DFT-HSE06 predicts that the Sn_P defect (next to 2 Al and 2 B) in orthorhombic Al3BP3As (Pmm2) (site fraction 1/12) has a substitution energy of 2.08 eV.